Computed values

crystal, space group, system, functional, remark, density of electronic states g(E) within roughly 0.2 eV on either side of the Fermi level [states/eV per atom]
Ag₂Cu₇, I4/mmm, "(110) face, film 7.7 angstroms in thickness", SOGGA, -, 0.320
LaAgZn₂, Pnma, "(001) face, film 15.3 angstroms in thickness", HISS, -, 0.627
MoRh₄, I4/m, -, HSE12, -, 0.746
Pd₄Cu₅, I4/mmm, "(110) face, film 22.6 angstroms in thickness", r2SCAN, -, 0.484
BaPdSi3, I4mm, "(100) surface, 8.7 Å film", r2SCAN+SOC, doubtful, 0.367
WMo, Cmme, "(010) surface, 8.9 Å film", r2SCAN, -, 0.717
Ta₃Ru₄Al, R3̄m, "(112̄0) face, film 8.7 angstroms in thickness", HSE06, -, 0.351
NbAuAl, I4mm, "(110) surface, 8.4 Å film", HSE06, -, 0.437
V2IrC, R3m, "(11-20) surface, 8.5 Å film", r2SCAN, -, 0.791
SrYPt2P2, P-3m1, "(11-20) surface, 6.1 Å film", r2SCAN, -, 0.786
NiTa₂Se₆, C2/m, "two-dimensional crystal, layer number N = 1", BEEF-vdW, -, 0.192
D024 ZrPd₃, P6₃/mmc, "(101̄1) face, film 9.7 angstroms in thickness", r2SCAN, -, 0.445